Calculated properties

| formula | symmetry | case | functional | remark | result |
|---|---|---|---|---|---|
| Ba2CuO3 | Immm | Nb_Cu center, on 1 of 5 sublattice sites | vdW-DF3-opt2 | - | density of states within about 0.4 eV of the Fermi level 0.177 states/eV per atom |
| Al3Br4NiTe4 | P1 | - | DFT-LDA | doubtful: it includes the strain energy of another functional's geometry | energy of mixing from NiTeBr and AlTeBr in the C2/m structure 13.55 meV/atom |
| AsIn5P2Sb2(100) slab | Imm2 | 6.5 Å thin film | DFT (PBEsol) | - | electron affinity 4.55 eV |
| Al5Sc2Zr | I4/mmm | - | DFT (PBEsol) | without LO-TO splitting | highest zone-center phonon 309 cm⁻¹ |
| Ge5Sb3 | Pm-3m | - | HSE06 hybrid DFT | - | highest zone-centre vibration of the computed cell 144.2 cm⁻¹ |
| BiClTe | P6_3mc | sheet, 2L | DFT-LDA | - | cleavage energy 0.31 J/m² |
| LaNiRhSbSn(100) slab | P4/nmm | 6.6 Å thin film | DFT (PBEsol) | - | surface energy 1.27 J/m² |
| Au3CuHf2 | - | (110) film, ca. 7 Å thick, outermost gold exchanged for palladium | DFT (PBEsol) | - | work function 4.27 eV |
| HfNbS6Zr | P312 | sheet, 4L | vdW-DF-cx | - | density of states within about 0.2 eV of the Fermi level 0.491 states/eV per atom |
| C4HfW2Zr(010) slab | C2/m | 7.9 Å thin film | r2SCAN meta-GGA | - | density of states within about 0.2 eV of the Fermi level 0.416 states/eV per atom |
| InGaF6 | R-3 | - | r²SCAN+D3(BJ)-ATM | - | volume 12.7 Å³ per atom |
| CCuNb2 MAX phase | - | - | HSE06 hybrid DFT | - | density of states within about 0.4 eV of the Fermi level 0.509 states/eV per atom |